{"compound": "V_O + 2 H near the a-Al2O3/a-InGaZnO4 interface", "system": "0.7 Å from interface 2 on the amorphous InGaZnO4 side", "method": "HSE", "remark": "one site in one model; a lower structure may be missing; the passivant doesn't stay bonded at the defect; an unsure charge correction; its depth differs with its charge; not checked against measurements", "total energy gain from adding 2 free H atoms, with the Fermi level at the top of the valence band of amorphous InGaZnO4 [eV]": 11.34, "E_bind(2 H) referenced to free atoms, positive for binding, at E_F = midgap of a-InGaZnO4 [eV]": 8.71, "passivation energy gain relative to 2 free H atoms (positive = bound), for the Fermi level at E_C in a-InGaZnO4 [eV]": 6.09}
{"compound": "Ga vacancy with 2 added H near the amorphous SiO2/amorphous InGaZnO4 interface", "system": "2.6 Å from interface 1 on the amorphous InGaZnO4 side", "method": "r²SCAN", "remark": "one site in one model; the defect moves or rebonds away from this site; includes a wider rearrangement of the stack; not checked against measurements", "passivation energy gain relative to 2 free H atoms (positive = bound), for charge +2 both with and without the added atoms [eV]": 8.80, "total energy gain from adding 2 free H atoms, with the Fermi level at the top of the valence band of amorphous InGaZnO4 [eV]": 9.68}